With r2SCAN+U fit to orders, mean field, we obtain for rutile-type F2Fe (transition: Néel) a mean-field Néel temperature by the fit to orders of 76 K.